DFT results

Calculations on B2 AlIr in Pm-3m (+0.75% biaxial strain in the (110) plane) with r2SCAN yield a minimum optical phonon frequency ω_min at the Γ point (imaginary modes negative) of 277.3 1/cm.
With r²SCAN+D3(BJ)-ATM, we obtain for magnesium scandium selenide (MgSc2Se4) in I-42m a minimum optical phonon frequency ω_min at the Γ point (imaginary modes negative) of 67.01 1/cm, a one-third of the trace of the high-frequency dielectric tensor of 5.026, a long-wavelength refractive index n∞ averaged over polarisation directions of 2.242 and a signed birefringence (nε − nω) of -0.102.
With MACE-MPA-0 (machine-learned potential), we obtain for RuSc2Mg in P4/mmm a minimum optical phonon frequency ω_min at the Γ point (imaginary modes negative) of 120.7 1/cm.
With HISS, we obtain for MgZnS2 in I-42d a minimum optical phonon frequency ω_min at the Γ point (imaginary modes negative) of 107.9 1/cm.
With BLYP+D3, we obtain for HgO in P3221 (+4.5% biaxial strain in the (11-20) plane) a minimum optical phonon frequency ω_min at the Γ point (imaginary modes negative) of 43.01 1/cm.
Calculations on PbV5 in Cmmm with MACE-MPA-0 (machine-learned potential) yield a minimum optical phonon frequency ω_min at the Γ point (imaginary modes negative) of 80.49 1/cm.
With PBEsol, we obtain for Be2CdS2Se in Imm2 (+0.8% uniaxial strain along [100]) a minimum optical phonon frequency ω_min at the Γ point (imaginary modes negative) of 83.14 1/cm, a one-third of the trace of the high-frequency dielectric tensor of 6.219 and a long-wavelength refractive index n∞ averaged over polarisation directions of 2.494.
Calculations on GeSi2C3 in P3m1 with PBEsol yield a minimum optical phonon frequency ω_min at the Γ point (imaginary modes negative) of 112.9 1/cm, a one-third of the trace of the high-frequency dielectric tensor of 7.444, a long-wavelength refractive index n∞ averaged over polarisation directions of 2.728 and a signed birefringence (nε − nω) of 0.056.